formula  symmetry  system  functional  DOS within ~0.2 eV of E_F [states/eV per atom]
CoNi3Al4  Pmmm  +2% biaxial strain in the (100) plane, other dimensions held  DFT-LDA  0.492